Simulation summary

GGA-PBEsol gives Li₂PbSSe₂ in No. 36 a volume per atom of 24.9 Å³ per atom.
PET-MAD-S 1.6+D3(BJ) (machine-learned potential) predicts that As₂S₂Se in No. 166 has a ΔE_f of -0.12 eV atom⁻¹.
OFR2 predicts that SnGeSi in No. 44 (remark: doubtful: it relaxed to a cell whose proportions differ from the given one's by over 8%) has a volume per atom of 20.2 Å³ per atom.
GGA-PBEsol predicts that Zn₂SnGeP₄ in No. 82 (remark: doubtful) has a static dielectric constant of 14.3.
r2SCAN0 predicts that KP₃ in No. 140 has a calculated min. direct gap of 2.132 eV.
GGA-PBEsol predicts that In₅Ga₂P₇ in No. 119 has a G_Hill of 36.31 GPa, a VRH Young's modulus of 93.04 GPa, a single-crystal elastic constant C11 of 126.2 GPa, a single-crystal elastic constant C12 of 30.62 GPa and a single-crystal elastic constant C13 of 55.00 GPa.
DFT-LDA gives In₂Ga₄NP₄As in No. 1 (remark: doubtful: the gap is so narrow that the bands may be crossed or inverted) a calculated band gap of 0.11 eV.
DFT-LDA gives YClI₂ in No. 12 a CBM effective mass of 0.95 m_e.